Relaxed structures from a DFT study of Ge at the Σ19 (116)[1-10] symmetric tilt grain boundary in bcc Mo

They can include metastable forms and reference structures, such as a clean host or a free molecule. Learned potentials proposed many of the starting structures, and made any amorphous part.

A periodic cell (GeMo107), relaxed in r2SCAN with the first 14 atoms held:
108
Lattice="4.4559 6.867 0 -4.4559 6.867 0 0 0 28.1963" pbc="T T T"
Mo 1.114 2.808 0.49
Mo -1.114 4.983 0.503
Mo 1.114 9.675 0.49
Mo -1.114 11.85 0.503
Mo -3.342 7.111 1.03
Mo 1.114 7.111 1.03
Mo -1.114 2.448 1.872
Mo -1.114 9.315 1.872
Mo -1.114 6.894 26.593
Mo 3.342 6.894 26.593
Mo 1.114 4.845 27.133
Mo 1.114 11.712 27.133
Mo -1.114 2.544 27.307
Mo -1.114 9.411 27.307
Mo 1.115 4.704 2.208
Mo 1.114 11.571 2.208
Mo -1.114 6.811 2.65
Mo 3.342 6.81 2.649
Mo 1.114 2.089 3.327
Mo 1.114 8.956 3.327
Mo -1.114 4.301 3.747
Mo -1.114 11.169 3.747
Mo -3.343 6.458 4.239
Mo 1.115 6.457 4.239
Mo -1.113 1.749 4.818
Mo -1.113 8.617 4.819
Mo 1.115 3.935 5.295
Mo 1.115 10.803 5.295
Mo -1.113 6.108 5.78
Mo 3.342 6.107 5.785
Mo -3.341 8.266 6.33
Mo 1.114 8.266 6.33
Mo -1.114 3.574 6.834
Mo -1.113 10.442 6.836
Mo -3.342 5.747 7.33
Mo 1.116 5.747 7.33
Mo -1.113 7.902 7.879
Mo 3.343 7.904 7.88
Mo 1.118 3.214 8.369
Mo 1.111 10.082 8.369
Mo -1.113 5.385 8.861
Mo 3.343 5.386 8.886
Mo -3.339 7.555 9.399
Mo 1.115 7.555 9.399
Mo -1.113 2.857 9.919
Mo -1.113 9.725 9.923
Mo 1.119 5.059 10.367
Mo 1.111 11.925 10.368
Mo -1.112 7.2 10.964
Mo 3.344 7.196 10.975
Mo 1.111 2.474 11.45
Mo 1.12 9.341 11.45
Mo -1.113 4.718 11.843
Mo -1.113 11.573 11.918
Mo -3.335 6.877 12.522
Mo 1.109 6.878 12.523
Mo -1.113 2.042 13.037
Mo -1.113 8.914 13.042
Mo 1.122 4.364 13.255
Mo 1.108 11.232 13.255
Mo 1.132 1.923 14.618
Mo -1.113 4.057 14.583
Mo 1.099 8.79 14.617
Ge -1.113 10.993 14.611
Mo -1.114 6.628 15.091
Mo 3.341 6.686 15.054
Mo 1.096 4.403 15.954
Mo 1.132 11.268 15.955
Mo -1.114 2.162 16.29
Mo -1.114 9.018 16.269
Mo -3.337 6.928 16.703
Mo 1.108 6.929 16.704
Mo -1.114 11.637 17.315
Mo -1.115 4.792 17.407
Mo 1.106 2.562 17.824
Mo 1.121 9.429 17.824
Mo -1.115 7.274 18.303
Mo 3.342 7.275 18.298
Mo 1.119 5.126 18.881
Mo 1.109 11.993 18.883
Mo -1.114 2.938 19.359
Mo -1.114 9.805 19.361
Mo -3.343 7.63 19.84
Mo 1.115 7.629 19.84
Mo -1.114 5.476 20.398
Mo 3.342 5.471 20.365
Mo 1.118 3.307 20.898
Mo 1.11 10.174 20.898
Mo -1.114 7.998 21.386
Mo 3.342 7.998 21.386
Mo -3.344 5.845 21.944
Mo 1.116 5.845 21.944
Mo -1.114 3.669 22.431
Mo -1.114 10.537 22.43
Mo -3.341 8.363 22.925
Mo 1.114 8.363 22.926
Mo -1.113 6.197 23.466
Mo 3.343 6.195 23.455
Mo 1.114 4.036 23.986
Mo 1.114 10.904 23.986
Mo -1.114 1.832 24.419
Mo -1.114 8.701 24.417
Mo -3.341 6.56 25.039
Mo 1.114 6.559 25.038
Mo -1.113 4.423 25.514
Mo -1.113 11.291 25.514
Mo 1.114 2.183 25.921
Mo 1.114 9.048 25.922

A periodic cell (GeMo107), relaxed in r2SCAN with the first 14 atoms held:
108
Lattice="4.4559 6.867 0 -4.4559 6.867 0 0 0 28.1963" pbc="T T T"
Mo 1.114 2.808 0.49
Mo -1.114 4.983 0.503
Mo 1.114 9.675 0.49
Mo -1.114 11.85 0.503
Mo -3.342 7.111 1.03
Mo 1.114 7.111 1.03
Mo -1.114 2.448 1.872
Mo -1.114 9.315 1.872
Mo -1.114 6.894 26.593
Mo 3.342 6.894 26.593
Mo 1.114 4.845 27.133
Mo 1.114 11.712 27.133
Mo -1.114 2.544 27.307
Mo -1.114 9.411 27.307
Mo 1.115 4.686 2.209
Mo 1.114 11.551 2.209
Mo -1.115 6.789 2.642
Mo 3.342 6.789 2.642
Mo 1.114 2.053 3.323
Mo 1.114 8.916 3.32
Mo -1.114 4.264 3.743
Mo -1.113 11.13 3.743
Mo -3.342 6.412 4.233
Mo 1.114 6.408 4.243
Mo -1.113 8.556 4.812
Mo 3.342 8.557 4.811
Mo 1.115 3.87 5.29
Mo 1.115 10.737 5.289
Mo -1.111 6.037 5.77
Mo 3.34 6.037 5.77
Mo -3.341 8.181 6.328
Mo 1.115 8.182 6.327
Mo -1.109 3.485 6.821
Mo -1.117 10.352 6.822
Mo 1.115 5.646 7.349
Mo -3.341 5.65 7.314
Mo -1.112 7.794 7.875
Mo 3.342 7.794 7.875
Mo 1.115 3.101 8.356
Mo 1.114 9.967 8.357
Mo -1.109 5.28 8.838
Mo 3.338 5.28 8.839
Mo -3.34 7.42 9.397
Mo 1.115 7.422 9.402
Mo -1.121 2.707 9.891
Mo -1.105 9.574 9.891
Mo 1.115 11.8 10.314
Mo 1.115 4.905 10.41
Mo -1.114 7.051 10.994
Mo 3.345 7.052 10.994
Mo 1.115 2.267 11.432
Mo 1.115 9.156 11.42
Mo -1.132 4.521 11.78
Mo -1.094 11.389 11.781
Mo -3.341 6.723 12.572
Mo 1.115 6.784 12.602
Mo -1.1 1.982 13.071
Ge 1.115 4.205 13.126
Mo -1.128 8.848 13.071
Mo 1.114 11.023 13.152
Mo -1.102 4.277 14.489
Mo -1.124 11.143 14.489
Mo 1.114 1.992 14.636
Mo 1.114 8.866 14.641
Mo -1.128 6.795 15.183
Mo 3.356 6.796 15.182
Mo 1.115 4.6 15.824
Mo 1.114 11.465 15.908
Mo -1.118 2.359 16.266
Mo -1.11 9.225 16.267
Mo -3.342 7.088 16.738
Mo 1.114 7.088 16.726
Mo -1.111 4.938 17.364
Mo -1.117 11.805 17.364
Mo 1.114 2.73 17.796
Mo 1.113 9.594 17.804
Mo -1.115 7.424 18.315
Mo 3.342 7.424 18.314
Mo 1.114 5.248 18.842
Mo -3.342 5.247 18.87
Mo -1.11 3.067 19.352
Mo -1.117 9.934 19.353
Mo -3.342 7.75 19.843
Mo 1.114 7.753 19.84
Mo -1.112 5.587 20.389
Mo 3.341 5.587 20.389
Mo 1.114 3.41 20.887
Mo 1.115 10.275 20.89
Mo -1.114 8.097 21.391
Mo 3.343 8.097 21.39
Mo -3.342 5.933 21.939
Mo 1.114 5.931 21.933
Mo -1.114 3.752 22.428
Mo -1.114 10.618 22.428
Mo -3.341 8.438 22.922
Mo 1.115 8.437 22.923
Mo -1.112 6.261 23.464
Mo 3.342 6.261 23.464
Mo 1.114 4.093 23.98
Mo 1.115 10.958 23.981
Mo -1.113 1.884 24.417
Mo -1.114 8.751 24.417
Mo -3.342 6.595 25.038
Mo 1.115 6.595 25.038
Mo -1.113 4.455 25.516
Mo -1.113 11.322 25.516
Mo 1.114 2.211 25.918
Mo 1.114 9.078 25.919

A periodic cell (GeMo108), relaxed in r2SCAN with the first 14 atoms held:
109
Lattice="4.4559 6.867 0 -4.4559 6.867 0 0 0 28.1963" pbc="T T T"
Mo 1.114 2.808 0.49
Mo -1.114 4.983 0.503
Mo 1.114 9.675 0.49
Mo -1.114 11.85 0.503
Mo -3.342 7.111 1.03
Mo 1.114 7.111 1.03
Mo -1.114 2.448 1.872
Mo -1.114 9.315 1.872
Mo -1.114 6.894 26.593
Mo 3.342 6.894 26.593
Mo 1.114 4.845 27.133
Mo 1.114 11.712 27.133
Mo -1.114 2.544 27.307
Mo -1.114 9.411 27.307
Mo 1.113 4.699 2.184
Mo 1.112 11.567 2.185
Mo -1.117 6.803 2.617
Mo 3.339 6.802 2.618
Mo 1.111 2.075 3.298
Mo 1.111 8.941 3.295
Mo -1.119 4.293 3.714
Mo -1.118 11.159 3.714
Mo -3.348 6.443 4.199
Mo 1.108 6.441 4.198
Mo -1.119 1.729 4.776
Mo -1.12 8.596 4.776
Mo 1.108 3.914 5.243
Mo 1.107 10.782 5.245
Mo -1.122 6.084 5.723
Mo 3.334 6.084 5.723
Mo -3.35 8.235 6.271
Mo 1.105 8.24 6.26
Mo -1.124 3.542 6.768
Mo -1.122 10.409 6.769
Mo -3.352 5.714 7.264
Mo 1.104 5.712 7.257
Mo -1.125 7.866 7.799
Mo 3.331 7.866 7.801
Mo 1.103 3.17 8.295
Mo 1.102 10.048 8.296
Mo -1.125 5.346 8.776
Mo 3.328 5.348 8.777
Mo -3.355 7.503 9.313
Mo 1.101 7.526 9.26
Mo -1.131 2.804 9.833
Mo -1.123 9.673 9.837
Mo 1.1 4.98 10.246
Mo 1.1 11.875 10.292
Mo -1.139 7.15 10.858
Mo 3.333 7.15 10.862
Mo 1.101 2.366 11.348
Mo 1.101 9.317 11.367
Mo -1.144 4.626 11.758
Mo -1.115 11.5 11.759
Mo 1.074 6.86 12.166
Mo -3.349 6.822 12.453
Mo -1.138 2.027 13
Mo -1.109 8.899 13.014
Mo 1.101 4.158 13.099
Mo 1.106 11.19 13.21
Ge 1.208 6.252 14.505
Mo 1.126 1.876 14.567
Mo -1.098 4.095 14.578
Mo -1.127 10.983 14.579
Mo 1.125 8.821 14.655
Mo -1.258 6.644 15.25
Mo 3.608 6.656 15.274
Mo 1.133 11.257 16.015
Mo 1.119 4.302 16.061
Mo -1.096 2.188 16.347
Mo -1.098 9.054 16.334
Mo -3.309 6.929 16.864
Mo 1.129 6.952 16.941
Mo -1.106 4.775 17.472
Mo -1.091 11.642 17.476
Mo 1.13 2.552 17.913
Mo 1.13 9.45 17.901
Mo -1.096 7.286 18.403
Mo 3.359 7.285 18.404
Mo 1.13 5.117 18.969
Mo 1.131 11.982 18.966
Mo -1.104 2.935 19.434
Mo -1.095 9.803 19.432
Mo -3.328 7.633 19.941
Mo 1.128 7.638 19.942
Mo -1.099 5.477 20.462
Mo 3.352 5.478 20.463
Mo 1.127 3.308 20.964
Mo 1.125 10.176 20.965
Mo -1.103 8.001 21.455
Mo 3.354 8.001 21.455
Mo -3.331 5.847 22.002
Mo 1.124 5.849 22
Mo -1.104 3.673 22.486
Mo -1.106 10.54 22.485
Mo -3.333 8.367 22.981
Mo 1.122 8.367 22.979
Mo -1.107 6.199 23.506
Mo 3.35 6.2 23.506
Mo 1.121 4.041 24.024
Mo 1.121 10.906 24.023
Mo -1.107 1.833 24.452
Mo -1.109 8.7 24.452
Mo -3.337 6.561 25.071
Mo 1.119 6.56 25.068
Mo -1.11 4.426 25.539
Mo -1.109 11.293 25.538
Mo 1.117 2.184 25.946
Mo 1.117 9.049 25.947

A periodic cell (GeMo108), relaxed in r2SCAN with the first 14 atoms held:
109
Lattice="4.4559 6.867 0 -4.4559 6.867 0 0 0 28.1963" pbc="T T T"
Mo 1.114 2.808 0.49
Mo -1.114 4.983 0.503
Mo 1.114 9.675 0.49
Mo -1.114 11.85 0.503
Mo -3.342 7.111 1.03
Mo 1.114 7.111 1.03
Mo -1.114 2.448 1.872
Mo -1.114 9.315 1.872
Mo -1.114 6.894 26.593
Mo 3.342 6.894 26.593
Mo 1.114 4.845 27.133
Mo 1.114 11.712 27.133
Mo -1.114 2.544 27.307
Mo -1.114 9.411 27.307
Mo 1.116 4.688 2.185
Mo 1.116 11.556 2.185
Mo -1.112 6.788 2.614
Mo 3.344 6.788 2.611
Mo 1.116 2.048 3.292
Mo 1.117 8.915 3.292
Mo -1.111 4.268 3.71
Mo -1.11 11.132 3.712
Mo -3.338 6.41 4.197
Mo 1.118 6.41 4.197
Mo -1.109 8.556 4.769
Mo 3.348 8.556 4.766
Mo 1.119 3.871 5.24
Mo 1.121 10.738 5.24
Mo -1.107 6.039 5.719
Mo 3.349 6.036 5.718
Mo -3.334 8.182 6.265
Mo 1.121 8.182 6.265
Mo -1.106 3.484 6.76
Mo -1.106 10.352 6.762
Mo -3.331 5.65 7.255
Mo 1.12 5.651 7.255
Mo -1.104 7.798 7.789
Mo 3.352 7.792 7.785
Mo 1.13 3.093 8.288
Mo 1.118 9.96 8.287
Mo -1.103 5.267 8.755
Mo 3.354 5.268 8.763
Mo -3.327 7.428 9.306
Mo 1.125 7.429 9.304
Mo -1.101 2.683 9.799
Mo -1.101 9.59 9.825
Mo 1.138 4.91 10.248
Mo 1.116 11.777 10.251
Mo -1.101 7.07 10.793
Mo 3.364 7.055 10.855
Mo 1.13 2.313 11.378
Mo 1.123 9.18 11.372
Mo -1.107 4.395 11.652
Mo -1.099 11.387 11.734
Mo -3.463 6.754 12.415
Mo 1.305 6.76 12.395
Mo -1.104 8.877 13.042
Mo -1.103 1.941 13.113
Mo 1.109 4.209 13.157
Ge -1.056 6.287 13.238
Mo 1.128 11.068 13.16
Mo -1.118 11.082 14.549
Mo -1.118 4.113 14.614
Mo 1.115 1.982 14.673
Mo 1.104 8.844 14.677
Mo 3.334 6.732 15.239
Mo -1.148 6.762 15.588
Mo 1.115 4.515 15.986
Mo 1.094 11.375 15.988
Mo -1.123 2.259 16.347
Mo -1.125 9.201 16.365
Mo -3.375 7.033 16.86
Mo 1.117 7.033 16.854
Mo -1.124 11.745 17.446
Mo -1.126 4.852 17.487
Mo 1.104 2.67 17.889
Mo 1.102 9.536 17.891
Mo 3.329 7.366 18.399
Mo -1.125 7.389 18.472
Mo -3.352 5.201 18.957
Mo 1.105 5.202 18.956
Mo -1.123 3.016 19.428
Mo -1.123 9.892 19.434
Mo -3.352 7.709 19.928
Mo 1.108 7.709 19.928
Mo -1.121 5.545 20.467
Mo 3.334 5.546 20.46
Mo 1.107 3.371 20.96
Mo 1.106 10.237 20.96
Mo -1.122 8.064 21.47
Mo 3.334 8.06 21.453
Mo -3.349 5.902 21.999
Mo 1.108 5.902 21.999
Mo -1.119 3.722 22.485
Mo -1.119 10.59 22.484
Mo -3.348 8.412 22.974
Mo 1.111 8.411 22.973
Mo -1.118 6.238 23.508
Mo 3.338 6.24 23.507
Mo 1.111 4.074 24.02
Mo 1.11 10.941 24.02
Mo -1.118 1.866 24.45
Mo -1.118 8.733 24.454
Mo -3.345 6.583 25.07
Mo 1.112 6.583 25.07
Mo -1.116 4.444 25.542
Mo -1.115 11.313 25.541
Mo 1.112 2.201 25.943
Mo 1.112 9.068 25.943

A periodic cell (GeMo107), relaxed in r2SCAN with the first 14 atoms held:
108
Lattice="4.4559 6.867 0 -4.4559 6.867 0 0 0 28.1963" pbc="T T T"
Mo 1.114 2.808 0.49
Mo -1.114 4.983 0.503
Mo 1.114 9.675 0.49
Mo -1.114 11.85 0.503
Mo -3.342 7.111 1.03
Mo 1.114 7.111 1.03
Mo -1.114 2.448 1.872
Mo -1.114 9.315 1.872
Mo -1.114 6.894 26.593
Mo 3.342 6.894 26.593
Mo 1.114 4.845 27.133
Mo 1.114 11.712 27.133
Mo -1.114 2.544 27.307
Mo -1.114 9.411 27.307
Mo 1.116 4.707 2.205
Mo 1.115 11.575 2.205
Mo -1.112 6.816 2.646
Mo 3.343 6.816 2.645
Mo 1.115 2.097 3.326
Mo 1.116 8.964 3.326
Mo -1.112 4.311 3.743
Mo -1.112 11.178 3.743
Mo -3.34 6.468 4.237
Mo 1.115 6.468 4.237
Mo -1.111 1.762 4.815
Mo -1.111 8.629 4.816
Mo 1.117 3.949 5.293
Mo 1.117 10.816 5.291
Mo -1.11 6.123 5.775
Mo 3.344 6.123 5.774
Mo -3.339 8.28 6.325
Mo 1.117 8.281 6.324
Mo -1.11 3.59 6.827
Mo -1.111 10.457 6.827
Mo -3.338 5.765 7.323
Mo 1.118 5.764 7.331
Mo -1.111 7.922 7.874
Mo 3.347 7.922 7.873
Mo 1.118 3.235 8.369
Mo 1.118 10.101 8.363
Mo -1.109 5.408 8.857
Mo 3.345 5.407 8.857
Mo -3.337 7.577 9.393
Mo 1.119 7.578 9.391
Mo -1.104 2.88 9.913
Mo -1.114 9.747 9.913
Mo 1.119 11.944 10.349
Mo 1.119 5.075 10.384
Mo -1.114 7.227 10.961
Mo 3.352 7.227 10.96
Mo 1.119 9.369 11.435
Mo 1.119 2.511 11.467
Mo -1.098 4.746 11.862
Mo -1.12 11.613 11.862
Mo -3.338 6.894 12.516
Mo 1.119 6.909 12.516
Mo -1.115 2.084 13.032
Mo -1.104 8.95 13.032
Mo 1.12 11.251 13.222
Mo 1.119 4.429 13.329
Mo 1.12 1.888 14.605
Mo -1.123 4.064 14.614
Mo 1.12 8.759 14.581
Mo -1.094 10.929 14.614
Mo -1.111 6.641 15.085
Mo 3.346 6.64 15.085
Ge 1.119 4.366 16.003
Mo 1.118 11.273 15.976
Mo -1.086 2.158 16.295
Mo -1.134 9.025 16.296
Mo -3.339 6.905 16.732
Mo 1.117 6.974 16.715
Mo -1.136 4.768 17.406
Mo -1.086 11.633 17.407
Mo 1.117 9.409 17.823
Mo 1.116 2.514 17.862
Mo -1.109 7.26 18.31
Mo 3.342 7.259 18.309
Mo 1.117 5.1 18.812
Mo 1.117 11.981 18.916
Mo -1.119 2.918 19.371
Mo -1.103 9.784 19.371
Mo -3.339 7.614 19.853
Mo 1.117 7.615 19.857
Mo -1.11 5.468 20.399
Mo 3.342 5.468 20.399
Mo 1.116 3.297 20.908
Mo 1.116 10.156 20.899
Mo -1.113 7.983 21.393
Mo 3.345 7.983 21.393
Mo 1.116 5.828 21.918
Mo -3.34 5.831 21.953
Mo -1.109 3.658 22.437
Mo -1.116 10.525 22.437
Mo -3.34 8.351 22.926
Mo 1.115 8.354 22.932
Mo -1.109 6.188 23.468
Mo 3.34 6.188 23.468
Mo 1.116 4.029 23.989
Mo 1.115 10.895 23.985
Mo -1.113 1.826 24.42
Mo -1.113 8.692 24.421
Mo -3.341 6.555 25.043
Mo 1.115 6.55 25.032
Mo -1.114 4.419 25.518
Mo -1.112 11.287 25.518
Mo 1.115 2.181 25.921
Mo 1.115 9.043 25.925

A periodic cell (GeMo107), relaxed in r2SCAN with the first 14 atoms held:
108
Lattice="4.4559 6.867 0 -4.4559 6.867 0 0 0 28.1963" pbc="T T T"
Mo 1.114 2.808 0.49
Mo -1.114 4.983 0.503
Mo 1.114 9.675 0.49
Mo -1.114 11.85 0.503
Mo -3.342 7.111 1.03
Mo 1.114 7.111 1.03
Mo -1.114 2.448 1.872
Mo -1.114 9.315 1.872
Mo -1.114 6.894 26.593
Mo 3.342 6.894 26.593
Mo 1.114 4.845 27.133
Mo 1.114 11.712 27.133
Mo -1.114 2.544 27.307
Mo -1.114 9.411 27.307
Mo 1.114 4.704 2.201
Mo 1.114 11.57 2.201
Mo -1.114 6.81 2.637
Mo 3.341 6.81 2.637
Mo 1.114 2.09 3.319
Mo 1.114 8.956 3.325
Mo -1.114 4.305 3.735
Mo -1.115 11.172 3.736
Mo -3.342 6.459 4.229
Mo 1.113 6.459 4.225
Mo -1.115 1.75 4.8
Mo -1.113 8.617 4.8
Mo 1.114 3.933 5.284
Mo 1.114 10.801 5.281
Mo -1.111 6.106 5.761
Mo 3.34 6.106 5.76
Mo -3.342 8.26 6.317
Mo 1.114 8.258 6.326
Mo -1.117 3.573 6.813
Mo -1.111 10.44 6.813
Mo -3.341 5.747 7.317
Mo 1.114 5.743 7.307
Mo -1.114 7.909 7.839
Mo 3.343 7.909 7.84
Mo 1.114 10.084 8.346
Mo 1.114 3.214 8.356
Mo -1.117 5.385 8.833
Mo 3.346 5.385 8.833
Mo -3.341 7.547 9.371
Mo 1.115 7.552 9.377
Mo -1.108 2.852 9.898
Mo -1.118 9.719 9.897
Mo 1.115 5.051 10.323
Mo 1.114 11.904 10.337
Mo -1.139 7.204 10.896
Mo 3.368 7.205 10.897
Mo 1.114 2.466 11.439
Mo 1.115 9.344 11.421
Mo -1.119 4.735 11.831
Mo -1.108 11.601 11.83
Mo -3.342 6.848 12.5
Ge 1.113 6.887 12.595
Mo -1.145 1.986 13.032
Mo -1.083 8.852 13.033
Mo 1.115 4.294 13.203
Mo 1.115 11.215 13.232
Mo 1.115 1.868 14.594
Mo -1.107 4.014 14.583
Mo -1.12 10.883 14.583
Mo 1.114 8.748 14.658
Mo 3.371 6.58 15.149
Mo -1.146 6.579 15.151
Mo 1.114 4.398 15.973
Mo 1.113 11.253 15.976
Mo -1.109 2.134 16.308
Mo -1.119 9.001 16.307
Mo -3.343 6.899 16.741
Mo 1.113 6.907 16.76
Mo -1.112 4.759 17.413
Mo -1.117 11.626 17.413
Mo 1.113 2.545 17.832
Mo 1.113 9.417 17.849
Mo -1.113 7.263 18.335
Mo 3.339 7.262 18.335
Mo 1.113 5.103 18.911
Mo 1.114 11.971 18.907
Mo -1.116 2.921 19.383
Mo -1.112 9.788 19.383
Mo -3.341 7.619 19.869
Mo 1.114 7.618 19.87
Mo -1.114 5.465 20.413
Mo 3.342 5.465 20.413
Mo 1.114 3.293 20.915
Mo 1.114 10.162 20.921
Mo -1.115 7.987 21.41
Mo 3.343 7.988 21.41
Mo -3.342 5.836 21.96
Mo 1.115 5.838 21.962
Mo -1.113 3.662 22.449
Mo -1.114 10.529 22.449
Mo -3.342 8.356 22.943
Mo 1.114 8.356 22.942
Mo -1.113 6.191 23.476
Mo 3.342 6.191 23.476
Mo 1.114 4.031 23.996
Mo 1.115 10.899 23.998
Mo -1.113 1.827 24.43
Mo -1.114 8.695 24.429
Mo -3.341 6.556 25.047
Mo 1.114 6.556 25.048
Mo -1.114 4.423 25.523
Mo -1.113 11.29 25.523
Mo 1.114 2.18 25.93
Mo 1.114 9.047 25.93

A periodic cell (GeMo107), relaxed in r2SCAN with the first 14 atoms held:
108
Lattice="4.4559 6.867 0 -4.4559 6.867 0 0 0 28.1963" pbc="T T T"
Mo 1.114 2.808 0.49
Mo -1.114 4.983 0.503
Mo 1.114 9.675 0.49
Mo -1.114 11.85 0.503
Mo -3.342 7.111 1.03
Mo 1.114 7.111 1.03
Mo -1.114 2.448 1.872
Mo -1.114 9.315 1.872
Mo -1.114 6.894 26.593
Mo 3.342 6.894 26.593
Mo 1.114 4.845 27.133
Mo 1.114 11.712 27.133
Mo -1.114 2.544 27.307
Mo -1.114 9.411 27.307
Mo 1.114 4.688 2.201
Mo 1.115 11.555 2.201
Mo -1.114 6.79 2.637
Mo 3.342 6.789 2.635
Mo 1.115 2.051 3.314
Mo 1.114 8.917 3.312
Mo -1.114 4.265 3.735
Mo -1.114 11.131 3.736
Mo -3.342 6.411 4.226
Mo 1.114 6.411 4.226
Mo -1.113 8.557 4.799
Mo 3.343 8.557 4.8
Mo 1.115 3.871 5.275
Mo 1.115 10.738 5.275
Mo -1.113 6.038 5.759
Mo 3.342 6.039 5.756
Mo -3.34 8.182 6.309
Mo 1.114 8.182 6.309
Mo -1.113 3.485 6.804
Mo -1.113 10.35 6.809
Mo -3.341 5.653 7.304
Mo 1.115 5.652 7.304
Mo -1.113 7.795 7.852
Mo 3.343 7.797 7.851
Mo 1.113 3.097 8.339
Mo 1.117 9.964 8.339
Mo -1.113 5.273 8.823
Mo 3.343 5.272 8.812
Mo -3.341 7.425 9.373
Mo 1.117 7.424 9.374
Mo -1.112 2.711 9.874
Mo -1.112 9.574 9.888
Mo 1.117 4.917 10.312
Mo 1.115 11.784 10.312
Mo 3.344 7.051 10.944
Mo -1.112 7.045 10.972
Mo 1.121 2.281 11.409
Mo 1.11 9.149 11.408
Mo -1.112 4.535 11.77
Mo -1.113 11.399 11.759
Mo -3.327 6.702 12.537
Mo 1.105 6.703 12.54
Mo -1.112 1.967 13.039
Mo -1.113 8.821 13.093
Mo 1.121 4.131 13.15
Mo 1.109 10.996 13.15
Mo -1.113 4.242 14.527
Mo -1.113 11.11 14.55
Mo 1.095 1.955 14.647
Mo 1.136 8.823 14.649
Ge 3.343 6.838 15.049
Mo -1.113 6.759 15.183
Mo 1.101 4.6 15.933
Mo 1.129 11.469 15.932
Mo -1.113 2.34 16.301
Mo -1.113 9.21 16.268
Mo -3.313 7.08 16.799
Mo 1.086 7.081 16.797
Mo -1.113 4.905 17.4
Mo -1.114 11.783 17.414
Mo 1.119 2.706 17.827
Mo 1.109 9.573 17.826
Mo -1.114 7.403 18.333
Mo 3.342 7.406 18.335
Mo -3.338 5.237 18.899
Mo 1.11 5.237 18.9
Mo -1.113 3.055 19.377
Mo -1.114 9.923 19.364
Mo -3.341 7.745 19.881
Mo 1.114 7.745 19.881
Mo -1.114 5.575 20.403
Mo 3.342 5.572 20.415
Mo 1.112 3.398 20.912
Mo 1.117 10.264 20.913
Mo -1.113 8.081 21.403
Mo 3.342 8.08 21.395
Mo -3.344 5.923 21.959
Mo 1.116 5.923 21.959
Mo -1.113 3.741 22.443
Mo -1.113 10.607 22.44
Mo -3.342 8.431 22.943
Mo 1.115 8.431 22.943
Mo -1.113 6.255 23.475
Mo 3.343 6.256 23.478
Mo 1.115 4.088 23.994
Mo 1.114 10.955 23.995
Mo -1.113 1.877 24.421
Mo -1.113 8.746 24.426
Mo -3.341 6.591 25.05
Mo 1.114 6.591 25.05
Mo -1.113 4.449 25.524
Mo -1.113 11.318 25.522
Mo 1.115 2.208 25.928
Mo 1.114 9.075 25.929

A slab (GeMo107), relaxed in r2SCAN with the first 14 atoms held:
108
Lattice="4.4559 6.867 0 -4.4559 6.867 0 0 0 39.98" pbc="T T F"
Mo -1.113 6.954 18.646
Mo 3.343 6.954 18.646
Mo 1.115 4.88 19.193
Mo 1.115 11.747 19.193
Mo -1.113 2.616 19.312
Mo -1.113 9.483 19.312
Mo 1.115 2.745 20.704
Mo -1.113 4.949 20.741
Mo 1.115 9.612 20.704
Mo -1.113 11.816 20.741
Mo -3.341 7.062 21.288
Mo 1.115 7.062 21.288
Mo -1.113 2.389 22.086
Mo -1.113 9.256 22.086
Mo -1.111 4.105 6.515
Ge -1.111 10.953 6.47
Mo 1.204 2.037 6.974
Mo 1.028 8.904 6.974
Mo 3.344 6.555 7.443
Mo -1.111 6.511 7.452
Mo 1.084 4.415 7.824
Mo 1.149 11.282 7.824
Mo -1.112 2.306 8.259
Mo -1.112 9.106 8.348
Mo -3.36 7.002 8.806
Mo 1.137 7.002 8.806
Mo -1.112 11.703 9.322
Mo -1.112 4.852 9.401
Mo 1.109 2.664 9.905
Mo 1.124 9.531 9.905
Mo -1.112 7.348 10.411
Mo 3.344 7.364 10.409
Mo -3.347 5.185 10.893
Mo 1.123 5.185 10.893
Mo -1.112 2.999 11.391
Mo -1.112 9.871 11.396
Mo -3.34 7.699 11.908
Mo 1.117 7.699 11.908
Mo -1.112 5.536 12.441
Mo 3.344 5.543 12.412
Mo 1.117 3.381 12.956
Mo 1.115 10.247 12.956
Mo -1.112 8.073 13.434
Mo 3.344 8.074 13.445
Mo -3.342 5.916 13.982
Mo 1.118 5.916 13.982
Mo -1.112 3.739 14.468
Mo -1.112 10.608 14.47
Mo -3.34 8.428 14.961
Mo 1.116 8.428 14.961
Mo -1.112 6.263 15.512
Mo 3.344 6.261 15.506
Mo 1.116 4.11 16.025
Mo 1.116 10.976 16.025
Mo -1.112 8.767 16.446
Mo -1.112 1.897 16.451
Mo -3.341 6.626 17.092
Mo 1.115 6.626 17.092
Mo -1.113 4.499 17.545
Mo -1.113 11.367 17.546
Mo 1.116 2.258 17.933
Mo 1.115 9.125 17.933
Mo 1.115 4.634 22.433
Mo 1.115 11.501 22.433
Mo -1.113 6.746 22.876
Mo 3.342 6.746 22.875
Mo 1.115 2.017 23.544
Mo 1.114 8.884 23.544
Mo -1.114 4.232 23.962
Mo -1.114 11.099 23.961
Mo -3.342 6.38 24.461
Mo 1.114 6.38 24.461
Mo -1.114 8.538 25.034
Mo 3.342 8.538 25.034
Mo 1.114 3.856 25.513
Mo 1.114 10.723 25.513
Mo -1.114 6.026 26.005
Mo 3.342 6.026 26.005
Mo -3.342 8.183 26.546
Mo 1.114 8.183 26.546
Mo -1.114 3.495 27.029
Mo -1.114 10.362 27.029
Mo -3.342 5.655 27.54
Mo 1.113 5.655 27.54
Mo -1.114 7.814 28.077
Mo 3.341 7.814 28.077
Mo 1.113 3.115 28.586
Mo 1.113 9.982 28.586
Mo -1.115 5.293 29.097
Mo 3.341 5.293 29.097
Mo -3.343 7.464 29.575
Mo 1.113 7.463 29.575
Mo -1.115 2.775 30.085
Mo -1.115 9.642 30.085
Mo 1.113 4.942 30.585
Mo 1.113 11.809 30.585
Mo -1.115 7.101 31.167
Mo 3.341 7.101 31.167
Mo 1.113 2.413 31.706
Mo 1.113 9.28 31.706
Mo -1.115 4.532 32.186
Mo -1.115 11.399 32.186
Mo -3.343 6.621 32.558
Mo 1.113 6.621 32.558
Mo -1.115 2.036 32.984
Mo -1.115 8.904 32.984
Mo 1.113 4.275 33.481
Mo 1.113 11.142 33.481
